First-principles data

formula & space group & theory & G-modulus [GPa] & Young's modulus [GPa] \\
\hline
Hg2Ru2O7 & Fd-3m & r²SCAN+rVV10 & 84 & 220 \\